Crystal & Space group & Theory & Remark & Pugh ratio (K/G) & Longitudinal wave velocity [km s⁻¹] & Shear wave velocity [km s⁻¹] & Average speed of sound [km s⁻¹] & θ_Debye [K] & Minimum lattice thermal conductivity κ_min [W m⁻¹ K⁻¹] \\
\hline
InAu4La5 & No. 123 & r2SCAN & metallic, and in good metals electrons carry most of the heat & 3.25 & 3.13 & 1.46 & 1.65 & 162 & 0.37 \\
Ca3FeScSi3O12 & Ia-3 & r2SCAN+U & - & 1.77 & 8.44 & 4.79 & 5.32 & 708 & 2.0 \\
V4SiAs2 & I4/mcm & r2SCAN & metallic, and in good metals electrons carry most of the heat & 1.19 & 6.16 & 3.87 & 4.26 & 518 & 1.3 \\
BiSn4Sb2 & No. 166 & r2SCAN+rVV10 & metallic, and in good metals electrons carry most of the heat & 1.70 & 3.40 & 1.95 & 2.17 & 209 & 0.42 \\